formula  symmetry  functional  remark  energy of mixing from Ag3AsO4 and Ag3BiO4 in the R3c structure [meV/atom]
Ag6BiAsO8  R3  r²SCAN+D4  doubtful: it includes the strain energy of another functional's geometry  48.93